Calculated properties

1. cubic gold niobium telluride (Au3NbTe4) (space group No. 215), Sb_Te center: r2SCAN+rVV10 with HSE06 band edges unpaired-electron count n_unp at a net charge of 0 1, unpaired-electron count n_unp at a net charge of -1 0.00